First-principles data

r²SCAN+D4 predicts that a neutral tellurium vacancy (site 1 of 3) in monoclinic Mg2Cd2SeTe3 [C2, no. 5] (32-atom host supercell) has a computed largest spacing between adjacent energy levels near the Fermi level of 1.853 eV and a computed ε(lowest unoccupied) − ε(highest occupied) of 1.853 eV.
PBEsol gives a (101) slab of tetragonal TiCo8 [I4/mmm, no. 139] (9.5 Å slab) (remark: doubtful) a work function φ of 4.55 eV.